We ran HSE12s on rhombohedral RbYBiH (R3m) (at the lattice parameters of RbInBiH) (remark: doubtful) and found that its hole eff. mass (directional harmonic avg.) is 1.494 m0.
We ran MGGAC on tetragonal CS2 (P4_2/mnm) (at 2 GPa) (remark: doubtful) and found that its hole eff. mass (directional harmonic avg.) is 0.795 m0.
We ran DFT (PBEsol) on tetragonal Ga4AlAs5 (I-4) and found that its hole eff. mass (directional harmonic avg.) is 0.103 m0, its isotropic shear modulus μ (Hill approximation) is 41.19 GPa, its VRH Young's modulus is 103.6 GPa, its VRH Poisson's ratio is 0.258 and its empirically predicted hardness H_V is 6.219 GPa.
When Cs3NbO8 (I-42m) is calculated with r2SCAN meta-GGA (remark: doubtful: two programs disagree under PBEsol), the hole eff. mass (directional harmonic avg.) is 5.311 m0.
We ran r2SCAN+D3(BJ) on triclinic HfZr2PtSe8 (P1) and found that its hole eff. mass (directional harmonic avg.) is 0.345 m0 and its ΔE relative to the P2/m configuration is 13.97 meV/atom.
When titanite-type CaGe2O5 (C2/c) is calculated with mBJ, the hole eff. mass (directional harmonic avg.) is 3.266 m0.
We ran r2SCAN+rVV10 on trigonal WMoAs2Br2 (P3m1) (ε_biax = +2% in the (0001) plane) and found that its hole eff. mass (directional harmonic avg.) is 4.511 m0, its total energy per atom referenced to zero strain is 9.363 meV/atom and its average of the two in-plane principal stresses (tension taken as positive) is 3.614 GPa.
When kyanite (Al2SiO5) (ε_[010] = +1.5%, uniaxial) is calculated with r2SCAN meta-GGA, the hole eff. mass (directional harmonic avg.) is 2.613 m0, the total energy per atom referenced to zero strain is 1.975 meV/atom and the σ_uniaxial (tensile > 0) is 4.928 GPa.